Simulation summary

Within HSE06, the aluminum-iron pair (Al(Si)–Fe(i)) in diamond cubic silicon (charge +1, spin 2, about Cs symmetry, nucleus: Si with 3 Si at 2.35 to 2.36 Å, 1 Al at 2.46 Å and 1 Fe at 2.80 Å, 2.8 Å from the atom with the most spin) is found to have a net spin on the atom (in its Voronoi cell) of 0.020 electrons, a net s spin on the atom (in its PAW sphere) of 0.004 electrons, a net p spin on the atom (in its PAW sphere) of 0.007 electrons and a net d spin on the atom (in its PAW sphere) of 0.001 electrons. Within r2SCAN on HSE06 geometries, the aluminum-hydrogen pair (Al(Hf)–H(i)) in m-hafnium oxide (charge -1, spin 1/2, about C1 symmetry, nucleus: O with 4 Hf at 2.12 to 2.28 Å, 2.16 Å from the atom with the most spin) (remark: this charge is never the stable one) is found to have a net spin on the atom (in its Voronoi cell) of 0.082 electrons. An iron substitutional on silicon in 4H-silicon carbide (P6_3mc) (4H polytype, charge -2, spin 2, on the hexagonal site of Si, about Cs symmetry, nucleus: C with 3 Si at 1.81 to 1.82 Å and 1 Fe at 2.05 Å, 2.05 Å from the atom with the most spin) was studied in r2SCAN on HSE06 geometries (remark: sensitive to the k-mesh), where its net spin on the atom (in its Voronoi cell) equals 0.061 electrons.